First-principles data

crystal & case & theory & remark & result \\
\hline
a-SiO$_{2}$ with an OH site density of 4.1 sites/nm² & SiH3(NSi2H6) adsorbed, 1.45 nm² supercell & r2SCAN+rVV10 & one patch of a glass that a learned potential made; the slab has a lower form & closest-contact distance r$_{min}$ from adsorbate H to surface H 1.69 Å; net Bader charge on the adsorbed molecule 0.06 e \\
Si(100) (2×1) reconstructed surface with every dimer atom capped by one H & trimethoxy(propyl)silane adsorbed, 1.18 nm² supercell & r2SCAN+rVV10 & - & closest-contact distance r$_{min}$ from adsorbate H to surface H 2.25 Å \\
AlN(0001) surface terminated by NH$_{2}$ on three quarters of the top Al and by NH$_{3}$ on the remaining quarter & dimethylbis(methylcyclopentadienyl)hafnium adsorbed, 1.00 nm² supercell & r2SCAN+rVV10 & the polar slab has an unscreened field & closest-contact distance r$_{min}$ from adsorbate H to surface H 2.07 Å; net Bader charge on the adsorbed molecule 0.00 e \\